NbRuRhGa (F-43m) by HSE06 => formation energy -0.67 eV/atom
SiC (P3m1), -3% [11-20] uniaxial strain by PBEsol => lowest q = 0 optical phonon frequency ν_opt (minus sign if imaginary) 159.5 1/cm
Zr₂S (P6₃/mmc) by HSEsol => density of states within about 0.2 eV of the Fermi energy 0.301 states/eV per atom
Hf₃SnO₈ (I-42m), +3.6% biaxial strain parallel to (001) by HSE06 => theoretical min. direct gap 4.885 eV
ScRh2NiB (P4/mmm), -3% biaxial strain in the (110) plane by PBEsol => volume 12.4 Å3/atom
Sn₂OF₂ (C2/m) by r2SCAN => theoretical electronic band gap 2.66 eV
Lu₂AuZn (Pm) by r2SCAN => ρ_calc 11.70 g/cm³, mean NN distance 2.884 Å, lattice parameter along the a axis 3.603 Å, unit-cell edge length b 4.534 Å, c-axis lattice parameter 5.463 Å, interaxial angle β in the conventional cell 103.2 degrees
Au₅Pt₃ (P4/mmm) by LDA (remark: doubtful: it includes the strain energy of another functional's geometry) => formation energy 0.06 eV/atom
ordered Sn₀.₅Ge₀.₅Se₀.₅Te₀.₅ (P2₁/m), +1% [010] uniaxial strain by rSCAN => theoretical electronic band gap 0.56 eV
Zr2Ti2CN (Cmmm) by HSE06 => density of states within about 0.4 eV of the Fermi energy 0.415 states/eV per atom, maximum zone-centre vibrational frequency of the computational cell 661.5 1/cm, excess enthalpy over a mechanical mixture of Cmmm Zr₄CN and Cmmm Ti₄CN 8.722 meV per atom
AgF (P63/mmc) by HSE06 (remark: doubtful: it relaxed to a cell whose proportions differ from the given one's by over 8%) => theoretical min. direct gap 1.999 eV [observed: AgF (Fm-3m): smallest direct gap = 4.63 eV (single crystal, direct transition at zone centre)]
BaLi₂SiTe₃Se (Cm) by r2SCAN => formation energy -1.14 eV/atom
AlPS₄ (I-4) by LDA => formation energy -0.67 eV/atom
AlGa₂NAs₂ (Imm2), +0.75% [100] uniaxial strain by GAM => lowest q = 0 optical phonon frequency ν_opt (minus sign if imaginary) 78.41 1/cm
MnCo₅ (P-62m) by LDA (VWN) (remark: doubtful: the run may have ended in a false, metastable or unconverged electronic or spin state) => net spin moment 0.00 Bohr magnetons per atom
Sr₂Pt₂Al (Immm), fixed Sr₂Pt₂Sn cell by LDA => density of states within about 0.2 eV of the Fermi energy 0.450 states/eV per atom